{"formula": "Ti2VSn", "sg": "P4/mmm", "case": "(110) surface, 4.7 Å film", "xc": "HSE03", "remark": "doubtful: it includes the strain energy of another functional's geometry", "E_surf [J/m2]": 1.17}
{"formula": "NbPt4Pd2(100) slab", "sg": "C2/m", "case": "8.7 Å thin film", "xc": "PET-OMAD-S (machine-learned potential)", "E_surf [J/m2]": 2.11}